First-principles data

Formula; Symmetry; Case; Functional; Remark; Result
rhombohedral In2Ga3P3As2; R3m; +1% biaxial strain in the (11-20) plane; r2SCAN meta-GGA; -; calculated energy band gap 0.42 eV
rhombohedral Y2ZnGeO6; R3; -; r2SCAN+D3(BJ)-ATM; -; calculated energy band gap 4.29 eV
AgInCl4; I-4; at 3 GPa; DFT (PBEsol); -; lowest optical-branch frequency at the BZ center (negative for an imaginary mode) 34.78 cm⁻¹
orthorhombic In2Ga2NSb3; Pmm2; -; r2SCAN meta-GGA; -; enthalpy of formation 0.00 eV/atom
trigonal mercuric selenide; P3_221; -; r2SCAN meta-GGA; -; lowest optical-branch frequency at the BZ center (negative for an imaginary mode) 29.82 cm⁻¹
Ca4Si2SeS7; Pm; -; DFT (PBEsol); doubtful; m_e* 0.94 m₀
rhombohedral B2AsSb; R3m; +2.4% biaxial strain in the (0001) plane, other dimensions held; sX-LDA; -; calculated lowest direct band-gap energy E_dir 1.320 eV
monoclinic Sr2ZnSi3; Cm; -; PET-OMat-S (machine-learned potential); -; "Hill-averaged shear modulus G_H 25.14 GPa; isotropic Young's modulus in the Voigt–Reuss–Hill (VRH) scheme 62.17 GPa; VRH Poisson's ratio 0.236; longitudinal acoustic velocity (polycrystalline average) 4.307 km/s; speed of sound (shear waves, polycrystal) 2.531 km/s; Θ_D (elastic) 294.1 K"
hexagonal KLuO2; P6_3/mmc; +2.25% shear strain between [1-100] and [11-20]; DFT (PBEsol); -; "strain energy per atom 1.842 meV per atom; shear stress 1.752 GPa"
monoclinic Y2Ag2Se3S; Cm; -; DFT-LDA; -; "m_h* (harmonic average over directions) 0.363 m₀; mixing energy relative to YAgS2 and YAgSe2 in the C2/m structure 3.601 meV per atom"
tetragonal LaIn2O4I; P4/mmm; -; MACE-MPA-0 (machine-learned potential); -; enthalpy of formation -1.92 eV/atom
orthorhombic Sr2Pd2Ag; Immm; -; TPSS; -; calculated energy band gap 0.00 eV
RhCuAg4; Pmmm; -; PBEsol+SOC; -; total magnetic moment per atom 0.07 μ_B/atom
tetragonal TaNbCo6Al4; I4/mmm; -; TM; -; volume per atom 12.1 Å^3/atom
monoclinic CsRbLi2Sn2S4; Cm; -; HSE06 hybrid DFT; doubtful: it relaxed to a cell whose proportions differ from the given one's by over 8%; lowest optical-branch frequency at the BZ center (negative for an imaginary mode) 26.99 cm⁻¹
trigonal NbTaSi2C4; P3m1; -2.4% uniaxial strain along [11-20]; DFT-LDA; -; "density of states within about 0.2 eV of the Fermi energy 0.412 states/eV per atom; strain energy per atom 7.441 meV per atom; uniaxial stress (tension positive) -8.230 GPa"
rhombohedral Cd3Mg4S6Se; R3m; -; HSE06 hybrid DFT; -; calculated energy band gap 2.97 eV
rhombohedral In3AlP3Sb; R3m; +3.38% shear strain between [0001] and [11-20]; r2SCAN meta-GGA; -; "average nearest-neighbor distance ⟨d_NN⟩ 2.551 Å; shortest bond length from Sb to its first coordination sphere 2.651 Å; longest Sb bond length in the first coordination shell 2.727 Å"
orthorhombic Ta6MoRh; Cmmm; -; SevenNet-l3i5 (machine-learned potential); -; lowest optical-branch frequency at the BZ center (negative for an imaginary mode) 62.22 cm⁻¹
tetragonal Ca2ZnY; P4mm; -; r2SCAN meta-GGA; -; resistivity–mean free path product in the basal plane 24.66 10⁻¹⁶ Ω m²
rhombohedral HfMoWC2; R3m; -; DFT (PBEsol); -; "second-order elastic constant C33 427.5 GPa; second-order elastic constant C44 131.1 GPa; directionally averaged bare plasma frequency 4.789 eV; basal-plane Drude plasma energy ħω_p 4.691 eV; Drude plasma energy ħω_p along the c axis 4.979 eV; (ρλ)_avg over directions 9.170 10⁻¹⁶ Ω m²"
Mg4Zn2S4TeSe; Cm; +4.5% shear strain between [001] and [010]; r2SCAN meta-GGA; -; "strain energy per atom 2.727 meV per atom; shear stress 0.819 GPa"
Hg7Se6Te; R3m; -; DFT (PBEsol); -; volume per atom 29.6 Å^3/atom
orthorhombic SrCa2MgO4; Cmmm; -; r2SCAN meta-GGA; -; volume per atom 13.4 Å^3/atom
orthorhombic CaAl2Te4; Cccm; -; r2SCAN meta-GGA; -; enthalpy of formation -0.94 eV/atom
Mg4Se3O5; R3; -; MS2; doubtful: it includes the strain energy of another functional's geometry; mixing energy relative to MgO2 and MgSe2 in the Pa-3 structure 108.7 meV per atom
CoNiCuAl3; P3m1; -1.6% biaxial strain in the (11-20) plane; DFT-LDA; -; density of states within about 0.2 eV of the Fermi energy 0.411 states/eV per atom
trigonal NbSnS2Se2; P-3m1; -2.4% biaxial strain in the (0001) plane; HSE06+D3(BJ); -; volume per atom 20.2 Å^3/atom
rhombohedral ScInN2; R-3m; -; r2SCAN meta-GGA; -; calculated lowest direct band-gap energy E_dir 2.982 eV
cubic calcium indate; Fd-3m; -; DFT (PBEsol); doubtful; m_h* (harmonic average over directions) 1.791 m₀
hexagonal TaNiSi; P-62m; -; WC; -; calculated energy band gap 0.00 eV
tetragonal Ru2CuAl; P4/mmm; -; rev-vdW-DF2; -; density of states within about 0.2 eV of the Fermi energy 0.801 states/eV per atom